When the band of the antisymmetric C-H stretch of CH3 bonded to N (the lower in wavenumber of 2 such; 2 modes per cell) at the reacting site after the step O-H* + SiMe2(NMe2)2 → O-SiMe2(NMe2)* + HNMe2 on hydroxylated alpha-Al<sub>2</sub>O<sub>3</sub> (0001) carrying 15.3 × 10¹⁴ bridging OH/cm² (1.4 nm² per periodic cell) is calculated with PBEsol (remark: not checked against measurements; the product may have lower forms), the per-cell infrared absorption intensity for light polarized normal to the surface is 80 km/mol.
When an ordered monolayer of the alcohol C18H38O (R-OH → RO* + H*, R = octadecyl, H* on a surface anion) on anatase-type TiO<sub>2</sub> with a clean exposed (101) plane (molecular coverage 2.58 nm⁻², 1 per periodic cell) is calculated with BEEF-vdW on rev-vdW-DF2 geometries (remark: this kind of calculation missed its lab check; such changes were mostly too negative; protons moved, so the layer isn't quite the equation's product), the ΔΦ (vacuum level shift, no band bending) is -1.31 eV.